Relaxed structures from a DFT study of S on Ta's site at the 1/2⟨111⟩ edge dislocation in Ta (Im-3m)

They can include metastable forms and reference structures, such as a clean host or a free molecule. Learned potentials proposed many of the starting structures, and made any amorphous part.

The defect in the perfect supercell (STa215), relaxed in PBEsol with the first 31 atoms held:
216
Lattice="22.7373 0 0 11.3687 20.8855 4.0194 0 0 8.0389" pbc="T T T"
Ta 14.211 0 0
Ta 15.158 0 2.68
Ta 12.316 13.924 2.68
Ta 15.158 13.924 2.68
Ta 18 13.924 2.68
Ta 14.211 2.321 4.019
Ta 14.211 11.603 4.019
Ta 19.895 16.244 4.019
Ta 22.737 16.244 4.019
Ta 28.422 16.244 4.019
Ta 13.263 0 5.359
Ta 10.421 13.924 5.359
Ta 13.263 13.924 5.359
Ta 16.106 13.924 5.359
Ta 24.632 18.565 5.359
Ta 27.474 18.565 5.359
Ta 12.316 11.603 6.699
Ta 15.158 11.603 6.699
Ta 20.843 16.244 6.699
Ta 29.369 16.244 6.699
Ta 14.211 9.283 8.039
Ta 11.369 13.924 8.039
Ta 14.211 13.924 8.039
Ta 17.053 13.924 8.039
Ta 22.737 18.565 8.039
Ta 25.58 18.565 8.039
Ta 13.263 11.603 9.379
Ta 21.79 16.244 9.379
Ta 30.316 16.244 9.379
Ta 23.685 18.565 10.719
Ta 26.527 18.565 10.719
Ta 17.054 0 0.001
Ta 7.593 2.322 1.337
Ta 10.419 2.318 1.337
Ta 13.264 2.322 1.337
Ta 16.105 2.321 1.34
Ta 18.952 2.321 1.342
Ta 21.809 2.326 1.337
Ta 1.945 2.364 1.318
Ta 16.105 6.962 1.339
Ta 18.949 6.961 1.341
Ta 21.795 6.959 1.343
Ta 24.64 6.962 1.346
Ta 4.794 2.256 1.381
Ta 4.77 6.989 1.356
Ta 3.781 4.612 2.62
Ta 0.958 0.018 2.67
Ta 3.782 -0.001 2.69
Ta 12.315 0.002 2.679
Ta 18 0.002 2.679
Ta 20.848 0.002 2.673
Ta 6.614 4.63 2.656
Ta 9.467 4.64 2.671
Ta 12.313 4.641 2.675
Ta 15.156 4.642 2.679
Ta 18.003 4.641 2.683
Ta 20.839 4.636 2.677
Ta 23.656 4.639 2.697
Ta 6.639 9.277 2.681
Ta 9.476 9.282 2.681
Ta 12.314 9.28 2.68
Ta 15.157 9.282 2.679
Ta 18 9.283 2.68
Ta 20.843 9.28 2.679
Ta 23.684 9.282 2.681
Ta 26.525 9.277 2.681
Ta 9.474 13.924 2.68
Ta 20.844 13.923 2.679
Ta 23.686 13.921 2.682
Ta 26.527 13.921 2.679
Ta 29.369 13.922 2.68
Ta 2.85 2.339 4.013
Ta 5.683 2.32 4.04
Ta 8.521 2.32 4.021
Ta 11.364 2.324 4.019
Ta 17.054 2.32 4.019
Ta 19.899 2.317 4.02
Ta 22.747 2.32 4.006
Ta 25.587 6.944 4.001
Ta 5.684 6.955 4.016
Ta 8.519 6.957 4.015
Ta 11.363 6.959 4.018
Ta 14.209 6.961 4.019
Ta 17.054 6.961 4.019
Ta 19.898 6.959 4.022
Ta 22.741 6.962 4.011
Ta 8.524 11.6 4.017
Ta 11.369 11.603 4.021
Ta 17.053 11.603 4.018
Ta 19.896 11.603 4.02
Ta 22.739 11.598 4.018
Ta 25.582 11.596 4.02
Ta 28.422 11.6 4.021
Ta 11.37 16.248 4.019
Ta 14.209 16.247 4.018
Ta 17.05 16.244 4.021
Ta 25.58 16.243 4.019
Ta 31.265 16.245 4.019
Ta 17.052 20.875 4.017
Ta 19.896 20.883 4.022
Ta 4.757 4.64 5.3
Ta 24.634 4.635 5.326
Ta 1.902 0.015 5.358
Ta 4.733 0.016 5.375
Ta 7.576 0 5.367
Ta 10.421 0.002 5.359
Ta 16.106 0 5.359
Ta 7.568 4.637 5.361
Ta 10.412 4.642 5.355
Ta 13.261 4.641 5.358
Ta 16.104 4.641 5.359
Ta 18.948 4.639 5.362
Ta 21.79 4.633 5.362
Ta 7.58 9.277 5.361
Ta 10.421 9.28 5.359
Ta 13.263 9.28 5.359
Ta 16.107 9.282 5.359
Ta 18.948 9.282 5.358
Ta 21.789 9.279 5.356
Ta 24.639 9.275 5.354
Ta 27.48 9.283 5.353
Ta 7.58 13.924 5.358
Ta 18.948 13.922 5.359
Ta 21.792 13.922 5.358
Ta 24.634 13.921 5.362
Ta 27.475 13.921 5.357
Ta 10.424 18.57 5.355
Ta 13.266 18.577 5.356
Ta 16.107 18.565 5.364
Ta 18.951 18.558 5.362
Ta 21.793 18.564 5.358
Ta 30.318 18.567 5.36
Ta 6.608 2.327 6.71
Ta 9.465 2.326 6.697
Ta 12.314 2.322 6.698
Ta 15.156 2.321 6.699
Ta 18.003 2.317 6.699
Ta 20.84 2.322 6.702
Ta 23.66 2.299 6.676
Ta 3.777 2.376 6.748
Ta 6.61 6.946 6.698
Ta 3.795 6.965 6.686
Ta 9.463 6.955 6.695
Ta 12.313 6.958 6.698
Ta 15.156 6.961 6.699
Ta 18.002 6.964 6.699
Ta 20.838 6.957 6.701
Ta 23.66 6.986 6.674
Ta 6.632 11.599 6.703
Ta 9.475 11.601 6.697
Ta 18 11.602 6.699
Ta 20.844 11.602 6.697
Ta 23.686 11.598 6.699
Ta 26.527 11.598 6.701
Ta 9.474 16.243 6.698
Ta 12.315 16.249 6.699
Ta 15.157 16.247 6.697
Ta 18 16.24 6.7
Ta 23.685 16.242 6.699
Ta 26.527 16.243 6.699
Ta 18.01 20.875 6.713
Ta 20.846 20.883 6.702
S 25.178 5.092 7.747
Ta 0.01 0.007 8.037
Ta 2.845 0.034 8.042
Ta 11.368 0 8.036
Ta 19.9 0.001 8.036
Ta 5.62 4.612 8.043
Ta 8.502 4.635 8.039
Ta 11.359 4.64 8.035
Ta 14.208 4.641 8.037
Ta 17.055 4.641 8.04
Ta 19.884 4.638 8.039
Ta 22.714 4.636 8.039
Ta 5.686 9.278 8.03
Ta 8.524 9.277 8.039
Ta 11.367 9.28 8.037
Ta 17.053 9.283 8.04
Ta 19.899 9.28 8.036
Ta 22.742 9.281 8.039
Ta 25.585 9.272 8.038
Ta 8.526 13.922 8.039
Ta 19.897 13.921 8.038
Ta 22.74 13.923 8.039
Ta 25.579 13.924 8.04
Ta 28.421 13.922 8.04
Ta 11.372 18.57 8.032
Ta 14.211 18.575 8.039
Ta 17.051 18.565 8.047
Ta 19.891 18.567 8.036
Ta 28.423 18.565 8.038
Ta 31.27 18.565 8.039
Ta 7.577 6.948 9.372
Ta 10.415 6.961 9.375
Ta 13.263 6.96 9.377
Ta 7.583 11.603 9.379
Ta 10.423 11.603 9.377
Ta 16.105 11.604 9.377
Ta 18.949 11.602 9.38
Ta 21.793 11.599 9.374
Ta 24.635 11.597 9.376
Ta 27.479 11.599 9.379
Ta 10.422 16.245 9.377
Ta 13.265 16.249 9.379
Ta 16.104 16.246 9.379
Ta 18.949 16.243 9.378
Ta 24.631 16.244 9.378
Ta 27.474 16.242 9.379
Ta 30.317 20.882 9.376
Ta 33.161 20.882 9.372
Ta 12.316 18.573 10.715
Ta 15.155 18.578 10.721
Ta 17.998 18.565 10.726
Ta 20.843 18.566 10.716
Ta 29.369 18.564 10.719
Ta 32.212 18.563 10.715
